Simulation summary

compound & symmetry & case & functional & remark & electronic DOS in a window of about ±0.2 eV centered on the Fermi energy [states/eV per atom] \\
\hline
RuRhPtAl$_{3}$ & Amm2 & - & r²SCAN & - & 0.206 \\
Pt$_{8}$Al & - & (100)-oriented film, ≈8-Å-thick layer, film plane {110} in the underlying cubic frame, outermost Pt exchanged for Pd & rev-vdW-DF2 & - & 1.274 \\
Mg5TiIr6 & - & (001) film, about 13 Å thick ({110} on the underlying cubic axes) & HSE12s & - & 0.305 \\
ScZn$_{2}$Ga$_{2}$ & I4/mmm & (100)-oriented surface, 7.8 Å thick film & GGA-PBEsol & doubtful & 0.666 \\